We ran r²SCAN on Cr2N (space group I41/amd) and found that its Drude plasma energy ħΩ_p is 2.92 eV, its Fermi-surface rms average of v_F is 2.50 ×10⁵ m/s, its product of resistivity and mean free path is 15.4 ×10⁻¹⁶ Ω m², its smallest principal plasma frequency is 2.16 eV, its ω_p,max is 3.23 eV and its resistivity scaling figure of merit ρλ for the best axis is 12.8 ×10⁻¹⁶ Ω m². We ran r²SCAN on Ti4Zn3Al (space group Pmmm, orthorhombic) and found that its Drude plasma energy ħΩ_p is 4.07 eV, its Fermi-surface rms average of v_F is 4.67 ×10⁵ m/s, its product of resistivity and mean free path is 14.5 ×10⁻¹⁶ Ω m², its smallest principal plasma frequency is 3.00 eV, its ω_p,max is 4.68 eV and its resistivity scaling figure of merit ρλ for the best axis is 11.3 ×10⁻¹⁶ Ω m². We ran r²SCAN on MgTi2Rh3 (space group P4/mmm) and found that its Drude plasma energy ħΩ_p is 3.48 eV, its Fermi-surface rms average of v_F is 3.43 ×10⁵ m/s, its product of resistivity and mean free path is 14.8 ×10⁻¹⁶ Ω m², its smallest principal plasma frequency is 1.98 eV, its ω_p,max is 4.03 eV and its resistivity scaling figure of merit ρλ for the best axis is 11.0 ×10⁻¹⁶ Ω m². We ran r²SCAN on Y3GaSi3 (space group Imm2) and found that its Drude plasma energy ħΩ_p is 3.17 eV, its Fermi-surface rms average of v_F is 4.78 ×10⁵ m/s, its product of resistivity and mean free path is 24.6 ×10⁻¹⁶ Ω m², its smallest principal plasma frequency is 2.44 eV, its ω_p,max is 4.22 eV and its resistivity scaling figure of merit ρλ for the best axis is 13.7 ×10⁻¹⁶ Ω m². We ran r²SCAN on Au2AgIn (space group Pmmn, orthorhombic) and found that its Drude plasma energy ħΩ_p is 8.04 eV, its Fermi-surface rms average of v_F is 12.8 ×10⁵ m/s, its product of resistivity and mean free path is 10.1 ×10⁻¹⁶ Ω m², its smallest principal plasma frequency is 7.75 eV, its ω_p,max is 8.58 eV and its resistivity scaling figure of merit ρλ for the best axis is 9.01 ×10⁻¹⁶ Ω m². We ran r²SCAN on Ti2MnIr2CuAl2 (space group P-4m2, tetragonal) and found that its Drude plasma energy ħΩ_p is 3.20 eV, its Fermi-surface rms average of v_F is 4.38 ×10⁵ m/s, its product of resistivity and mean free path is 22.2 ×10⁻¹⁶ Ω m², its smallest principal plasma frequency is 3.14 eV, its ω_p,max is 3.24 eV and its resistivity scaling figure of merit ρλ for the best axis is 21.1 ×10⁻¹⁶ Ω m². When Zr3NiRhPdAl3 (space group P-6, hexagonal) is calculated with r²SCAN, the Drude plasma energy ħΩ_p is 2.96 eV, the Fermi-surface rms average of v_F is 4.02 ×10⁵ m/s, the product of resistivity and mean free path is 26.0 ×10⁻¹⁶ Ω m², the smallest principal plasma frequency is 1.18 eV, the ω_p,max is 4.84 eV and the resistivity scaling figure of merit ρλ for the best axis is 10.3 ×10⁻¹⁶ Ω m². When Y4Ir2Au (space group R-3m) is calculated with r²SCAN, the Drude plasma energy ħΩ_p is 4.27 eV, the Fermi-surface rms average of v_F is 5.61 ×10⁵ m/s, the product of resistivity and mean free path is 15.7 ×10⁻¹⁶ Ω m², the smallest principal plasma frequency is 4.04 eV, the ω_p,max is 4.38 eV and the resistivity scaling figure of merit ρλ for the best axis is 15.0 ×10⁻¹⁶ Ω m².